DFT results

compound; functional; result
rock-salt tantalum(IV) carbide; rev-vdW-DF2; "minimum C-C distance 3.156 Å; minimum C-Ta distance 2.232 Å; minimum Ta-Ta distance 3.156 Å"
(11-20) twin boundary in WC-type WC; DFT (r2SCAN); "minimum C-C distance 2.44 Å; minimum C-W distance 2.09 Å; minimum W-W distance 2.84 Å"